DFT results

Within r²SCAN+rVV10, monoclinic Cs2ZrI4Cl2 (C2/m, no. 12) is found to have an EFG tensor eigenvalue Vzz for Cs of -1.49 ×10²¹ V/m², an EFG asymmetry parameter η at the Cs site of 0.84, a magnitude of e²qQ/h at the Cs site of 0.123 MHz, a highest-frequency Cs NQR line of 0.024 MHz, an EFG tensor eigenvalue Vzz for Zr of -9.42 ×10²¹ V/m² and an EFG asymmetry parameter η at the Zr site of 0.07.

Mn4AuGeC2 (P-6m2) was studied in r2SCAN, where its EFG tensor eigenvalue Vzz for Ge equals -15.6 ×10²¹ V/m², its EFG asymmetry parameter η at the Ge site equals 0.00, its magnitude of e²qQ/h at the Ge site equals 73.7 MHz, its highest-frequency Ge NQR line equals 12.3 MHz, its EFG tensor eigenvalue Vzz for C equals 0.38 ×10²¹ V/m² and its EFG asymmetry parameter η at the C site equals 0.00.

monoclinic Cm3Si2S8I (C2/c, no. 15) was studied in r2SCAN, where its EFG tensor eigenvalue Vzz for Si equals -0.99 ×10²¹ V/m², its EFG asymmetry parameter η at the Si site equals 0.32, its EFG tensor eigenvalue Vzz for I equals -22.5 ×10²¹ V/m², its EFG asymmetry parameter η at the I site equals 0.28, its magnitude of e²qQ/h at the I site equals 374 MHz and its highest-frequency I NQR line equals 111 MHz.

tetragonal La2RhPd3Sb4 (P-4m2, no. 115) was studied in r2SCAN, where its EFG tensor eigenvalue Vzz for La equals -1.23 ×10²¹ V/m², its EFG asymmetry parameter η at the La site equals 0.50, its magnitude of e²qQ/h at the La site equals 6.12 MHz, its highest-frequency La NQR line equals 1.28 MHz, its EFG tensor eigenvalue Vzz for Rh equals -2.08 ×10²¹ V/m² and its EFG asymmetry parameter η at the Rh site equals 0.00.

tetragonal Ir2FeAl (P4/mmm, no. 123) was studied in r2SCAN, where its EFG tensor eigenvalue Vzz for Fe equals 1.11 ×10²¹ V/m², its EFG asymmetry parameter η at the Fe site equals 0.00, its EFG tensor eigenvalue Vzz for Al equals 0.35 ×10²¹ V/m², its EFG asymmetry parameter η at the Al site equals 0.00, its magnitude of e²qQ/h at the Al site equals 1.23 MHz and its highest-frequency Al NQR line equals 0.369 MHz.

Within r²SCAN+rVV10, C11H10BF2IN2 (P-1) is found to have an EFG tensor eigenvalue Vzz for B of 0.22 ×10²¹ V/m², an EFG asymmetry parameter η at the B site of 0.91, a magnitude of e²qQ/h at the B site of 0.217 MHz, a highest-frequency B NQR line of 0.123 MHz, an EFG tensor eigenvalue Vzz for I of 110 ×10²¹ V/m² and an EFG asymmetry parameter η at the I site of 0.04.

LaCuC (C2/m) was studied in r2SCAN, where its EFG tensor eigenvalue Vzz for La equals -11.6 ×10²¹ V/m², its EFG asymmetry parameter η at the La site equals 0.43, its magnitude of e²qQ/h at the La site equals 57.9 MHz, its highest-frequency La NQR line equals 12.2 MHz, its EFG tensor eigenvalue Vzz for Cu equals 5.63 ×10²¹ V/m² and its EFG asymmetry parameter η at the Cu site equals 0.37.

Within r2SCAN, monoclinic Ti8CN3 (C2/m, no. 12) is found to have an EFG tensor eigenvalue Vzz for C of 0.17 ×10²¹ V/m² and an EFG asymmetry parameter η at the C site of 0.00.